First-principles data

## diamond (C), Sn_C–V_C, charge 0, spin 1, about D3d symmetry, nucleus: C with 4 C at 1.52 to 1.55 Å, 2.4 Å from the atom with the most spin, mean of 12 alike
HSE06 hybrid DFT results
¹³C hyperfine tensor eigenvalue with the smallest absolute value: 3.52 MHz
¹³C hyperfine tensor eigenvalue with the second-largest absolute value: 3.60 MHz
principal ¹³C hyperfine coupling constant of largest magnitude: 7.10 MHz
core-polarization contribution to the ¹³C isotropic hyperfine coupling constant: -1.11 MHz

## 4H-SiC (P63mc), Al_Si–Mg_Si, 4H polytype, charge -1, spin 1, on the hexagonal site of Si and the quasi-cubic site of Si, about Cs symmetry, nucleus: C with 3 Si at 1.86 to 1.87 Å and 1 Mg at 2.15 Å, 3.55 Å from the atom with the most spin
HSE06 hybrid DFT results
¹³C hyperfine tensor eigenvalue with the smallest absolute value: -1.76 MHz
¹³C hyperfine tensor eigenvalue with the second-largest absolute value: -2.09 MHz
principal ¹³C hyperfine coupling constant of largest magnitude: 70.7 MHz
core-polarization contribution to the ¹³C isotropic hyperfine coupling constant: -28.4 MHz